## Li6NCl3 (P-3m1), S substituting for Cl (site 1 of 2), 1 in 12
HSE06 results
remark: doubtful
theoretical largest energy gap near the Fermi level: 3.689 eV
total spin magnetic moment of the cell: 0.000 μB
max. atomic spin moment m$_s$: 0.000 μB

## Fe$_2$Co (I4/mmm)
HSE06 results
total magnetic moment per atom: 2.57 μ_B/atom

## chalcopyrite-type ZnSnSb$_2$, Li atom occupying a Zn lattice site, 1 out of 8
HSE06 results
theoretical largest energy gap near the Fermi level: 0.549 eV
theoretical energy gap between occupied and unoccupied states: 0.000 eV
expt.: undoped ZnSnSb2 (chalcopyrite, I-42d): band gap = 0.4 eV

## Cs$_2$RbMnO$_4$ (Imm2)
MACE-MPA-0 (machine-learned potential) results
B$_0$: 20 GPa

## MgHgSe2 (P1), neutral Hg vacancy (site 1 of 2), 32-atom cell, from the pure elements
r2SCAN+SOC results
remark: doubtful: it includes the strain energy of another functional's geometry
E$_{form}$: 1.81 eV

## UN$_2$ (Fm-3m), (111) surface, t$_{film}$ = 18.1 Å
LDA (VWN)+SOC results
theoretical band gap E$_g$: 0.57 eV

## MgMoN2 (P63/mmc), Sr substituting for Mo, 1 in 8
mTASK results
remark: doubtful
total spin magnetic moment of the cell: 2.318 μB
max. atomic spin moment m$_s$: 0.621 μB

## MgZn$_2$Sn$_5$O$_8$ (Pmm2)
LDA results
remark: doubtful: it includes the strain energy of another functional's geometry
energy relative to the composition-weighted average of Mg$_3$Sn$_5$O$_8$ and Zn$_3$Sn$_5$O$_8$ in their P4mm forms: -1.041 meV/atom